DFT results

crystal, symmetry, case, method, remark, result
cubic HfAuAl, F4̄3m, -, LDA, -, cell volume per atom 20 A^3/atom
trigonal FeIr₂, P3̄m1, -, HSE06, -, cell volume per atom 14 A^3/atom
inverse Heusler Mn₂RuSn, F4̄3m, ε_biax = -1.5% in the (111) plane, HSE06, -, computed VBM–CBM gap 0.0 eV
monoclinic InGaAl₂P₃Sb, Cm, -, PBEsol, -, CBM effective mass 0.25 mₑ
kotulskite (PdTe), P63/mmc, +1.2% biaxial strain in the (10-10) plane, PBEsol, without LO-TO splitting, highest Γ-point phonon frequency 174 cm-1
orthorhombic LaGaO₃, Pnma, -, PBEsol, without LO-TO splitting, highest Γ-point phonon frequency 682 cm-1
monoclinic ZrPtS₃Se, Cm, -, DD-r2SCANH, -, computed VBM–CBM gap 1.0 eV
rhombohedral ordered Zn₀.₂₅Hg₀.₇₅Se, R3m, -, r2SCAN, -, cell volume per atom 28 A^3/atom
hexagonal LiBeP, P6̄m2, -, r2SCAN, -, average DOS within approximately ±0.2 eV of the Fermi level 0.051 states/eV per atom
hexagonal Y₃Ni₂CuAl₃, P6̄2m, -, HISS, -, computed VBM–CBM gap 0.0 eV
hexagonal ScHf₃Ti₂, P6̄2m, -, MACE-MPA-0 (machine-learned potential), -, formation enthalpy 0.0 eV/atom
tetragonal PdNi₂Al, P4/mmm, -, r2SCAN, -, cell volume per atom 12 A^3/atom
orthorhombic Ta₂WMoAs₄, Amm2, lattice fixed to that of Ta₂WMoP₄, r2SCAN, -, room-temperature resistivity 15 uOhm cm
tetragonal CuAgHgI₄, I4̄, -, rVV10, -, hole effective mass mh* harmonically averaged over directions 0.347 mₑ; mixing energy relative to Ag₂HgI₄ and Cu₂HgI₄ in the I4̄2m structure -2.553 meV atom⁻¹
NbNi2Ag, P4/mmm, -, MACE-MPA-0 (machine-learned potential), without LO-TO splitting, highest Γ-point phonon frequency 205 cm-1
hexagonal ZrAuIn, P6₃mc, -, optB88-vdW, -, average DOS within approximately ±0.2 eV of the Fermi level 0.302 states/eV per atom